Computed values

With DFT-PBE, we obtain for the (11$\bar{2}$0) surface of copper indium sulfide (CuInS$_{2}$) [No. 156] (film thickness 5.9 Å) a mean distance to the nearest neighbour of 2.332 Å, a distance between the film's outermost nuclei of 4.322 Å and a shortest distance between two atoms of 2.249 Å. Calculations on the Be$_{2}$Co$_{4}$GaGe (11$\bar{2}$0) surface [No. 166] (film thickness 7.7 Å) with DFT-PBEsol yield a mean distance to the nearest neighbour of 2.312 Å, a distance between the film's outermost nuclei of 6.258 Å and a shortest distance between two atoms of 2.287 Å.